B3LYP-D4/C-PCM with 12 explicit outer waters predicts that aqueous [Ni(C2H3N)(H2O)5]²⁺ (octahedral, triplet, ligand bound by 1 N; ligand, in any protonation state: acetonitrile) has a mean bond length from Ni to the ligand's N of 2.053 Å, a mean bond length from Ni to water of 2.095 Å, a number of hydrogen bonds donated to the outer waters of 9 and a number of hydrogen bonds accepted from the outer waters of 1.